Computed values

complex of SiH2Cl2 with AlH2Cl formed when SiHCl3 and AlH3 exchange ligands in the gas phase, total electron spin 0 / ωB97X-D3(BJ) / entropy at 298 K and 1 bar relative to the separated reactants -125.4 J/(mol K) / Cl-Al distance (additional bond between the two reactants) 2.50 Å / Cl-Al Mayer bond order (additional bond between the two reactants) 0.37 / total Hirshfeld charge on the first reactant's atoms 0.02 e
the product complex of the gas-phase ligand exchange GaF3 + SiH2Cl2 → GaClF2 + SiH2ClF, singlet / ωB97X-D3(BJ) / entropy at 298 K and 1 bar relative to the separated reactants -140.0 J/(mol K) / total Hirshfeld charge on the first reactant's atoms -0.08 e
pre-reaction adduct for gas-phase formation of Si(CH2)(CH3)2(OCH3) and Si(OH)(OSiH3)3 from Si(CH3)3(OCH3) and Si(O)(OSiH3)3, doublet; second reactant: a molecular model of a non-bridging oxygen, which is an Si-O radical; surface modeled: silica / ωB97X-D3(BJ) / entropy at 298 K and 1 bar relative to the separated reactants -216.4 J/(mol K) / total Hirshfeld charge on the first reactant's atoms 0.14 e / net spin population on the first reactant's atoms 0.10
reactant complex of the gas-phase abstraction Co(tmeda)Cl2 + H → Co(tmeda)Cl + HCl, triplet; tmeda: tetramethylethylenediamine / ωB97X-D3(BJ) / entropy at 298 K and 1 bar relative to the separated reactants -115.8 J/(mol K) / Co-H distance (additional bond between the two reactants) 1.45 Å / Co-H Mayer bond order (additional bond between the two reactants) 0.80 / total Hirshfeld charge on the first reactant's atoms 0.01 e / net spin population on the first reactant's atoms 2.17
reactant-side complex (gas-phase oxidative addition, CuI + NH3 → CuH(NH2)I), total electron spin 0 / ωB97X-D3(BJ) / entropy at 298 K and 1 bar relative to the separated reactants -136.2 J/(mol K) / total Hirshfeld charge on the first reactant's atoms -0.23 e
reactant complex for HfI4 + Si(OH)(NH2)3 → Hf(OSi(NH2)3)I3 + HI in the gas phase, singlet; second reactant: a molecular model of a silanol on nitride; surface modeled: silicon nitride / ωB97X-D3(BJ) / entropy at 298 K and 1 bar relative to the separated reactants -177.9 J/(mol K) / Hf-N distance (additional bond between the two reactants) 2.36 Å / Hf-N Mayer bond order (additional bond between the two reactants) 0.48 / total Hirshfeld charge on the first reactant's atoms -0.41 e
the product complex of the gas-phase protolysis Rh(acac)3 + HCl → Rh(acac)2Cl + Hacac, singlet; Hacac: acetylacetone (enol), acac: acetylacetonate / ωB97X-D3(BJ) / entropy at 298 K and 1 bar relative to the separated reactants -126.1 J/(mol K) / total Hirshfeld charge on the first reactant's atoms 0.21 e
product adduct of CH3OH and SiF(OSiH3)3 resulting from the gas-phase reaction between HF and Si(OCH3)(OSiH3)3, singlet; second reactant: a molecular model of a methoxy group; surface modeled: silica / ωB97X-D3(BJ) / entropy at 298 K and 1 bar relative to the separated reactants -150.1 J/(mol K) / total Hirshfeld charge on the first reactant's atoms -0.01 e